Simulation summary

Rh(MeCp) adsorbed on Rh(211) precovered with 5.6 O per nm² (supercell area of 1.07 nm²) was studied in RPBE//rev-vdW-DF2 (remark: the same calculation in rev-vdW-DF2 missed its lab check on clean surfaces; an adsorbate's ring lies on the surface, and has nearly left its metal; the search may have missed a lower arrangement of the layer; it binds differently on the clean surface), where its change in adsorption energy relative to the clean surface (positive = weaker binding) equals 0.60 eV.

O atom adsorbed on Mo(321) at an O precoverage of 10.8 nm⁻² (supercell area of 1.67 nm²) was studied in RPBE//rev-vdW-DF2 (remark: the same calculation in rev-vdW-DF2 missed its lab check on clean surfaces; the clean surface's cell may differ in width), where its change in adsorption energy relative to the clean surface (positive = weaker binding) equals 0.84 eV.